Calculated properties

Si2Te3 (space group P-31m) / r2SCAN+rVV10 / shear modulus of elasticity: 15 GPa / Young's modulus: 39 GPa
CuCd2(PO4)2 (space group P-1) / r2SCAN+U / shear modulus of elasticity: 30 GPa / Young's modulus: 80 GPa
Ge₈Te₇S (space group R3m, rhombohedral) / r2SCAN+rVV10 / shear modulus of elasticity: 27 GPa / Young's modulus: 65 GPa
Co₇RhPd₂₄ (space group Pm3̄m, cubic) / r2SCAN / shear modulus of elasticity: 68 GPa / Young's modulus: 182 GPa
RhAsPo (space group P2₁3, cubic) / r2SCAN+rVV10 / shear modulus of elasticity: 71 GPa / Young's modulus: 180 GPa
cubic perovskite SrFeO₃ / r2SCAN / shear modulus of elasticity: 105 GPa / Young's modulus: 256 GPa
MnWO₄ (space group P2/c, monoclinic) / r2SCAN+U / shear modulus of elasticity: 55 GPa / Young's modulus: 145 GPa
chalcopyrite CuGaSe2 (space group I-42d) / r2SCAN / shear modulus of elasticity: 32 GPa / Young's modulus: 84 GPa
TmFeO3 (space group Pnma) / r2SCAN+U / shear modulus of elasticity: 94 GPa / Young's modulus: 243 GPa
La5C2Br9 (space group P-1) / r2SCAN / shear modulus of elasticity: 15 GPa / Young's modulus: 39 GPa
La₂InO₂ (space group I4/mmm, tetragonal) / r2SCAN+rVV10 / shear modulus of elasticity: 33 GPa / Young's modulus: 83 GPa
Cu₂ZnGeTeSe₃ (space group Cm, monoclinic) / r2SCAN+rVV10 / shear modulus of elasticity: 29 GPa / Young's modulus: 75 GPa